Computed values

tetragonal InGaAlBAs4 (#82) | SOGGA | hole effective mass mh* harmonically averaged over directions 0.133 m0
trigonal TaNb5S6 (#162), +2% biaxial strain in the (0001) plane | TM | near-Fermi-level density of states (DOS, window half-width ≈ 0.4 eV) 0.617 states/eV per atom | average in-plane stress (tensile positive) 5.628 GPa
MnNi4Ga3 (R-3m) | HSE03 | near-Fermi-level density of states (DOS, window half-width ≈ 0.2 eV) 0.334 states/eV per atom | spin polarization around the Fermi energy -20.02 % | maximum spin magnetic moment on a single atom 4.167 μB
tetragonal ScRh2CuB (#123) | HSE06 (remark: without LO-TO splitting) | maximum zone-center phonon frequency (no LO-TO splitting) 610 cm^-1
Ni2Ge (P-62m) | LAK (remark: doubtful: it includes the strain energy of another functional's geometry) | formation energy per atom -0.18 eV atom⁻¹; vs observed: Ni2Ge (Pnma): formation enthalpy = -26.3 kcal/mol (298 K)
Pb7S2SeTe4 (R3m) | HSE06 | calculated energy gap 0.92 eV
Pd3Al2 (I4/mmm) | PET-OMAD-S (machine-learned potential) | Hill-averaged shear modulus GH 35.61 GPa | isotropic Young's modulus in the Voigt–Reuss–Hill (VRH) scheme 99.42 GPa | second-order elastic constant C11 168.8 GPa | second-order elastic constant C12 160.4 GPa | second-order elastic constant C13 141.5 GPa | second-order elastic constant C33 214.9 GPa
rhombohedral Ga2PSb (#160), -2.4% biaxial strain in the (0001) plane | LDA | atomic volume 23.1 Å3/atom
trigonal B4N2PAs (#156), at 6 GPa | HSE06 | lowest zone-center optical phonon frequency (negative if imaginary) 136.0 cm^-1
cubic CrNb (#221) | PBEsol | atomic volume 14.3 Å3/atom
trigonal InFeVBr6 (#149) | PBEsol+SOC (remark: not the ground state) | magnetic moment per atom 0.72 μ_B/atom
BaSr2HfSn2O9 (P3m1) | MACE-MPA-0 (machine-learned potential) | atomic volume 14.2 Å3/atom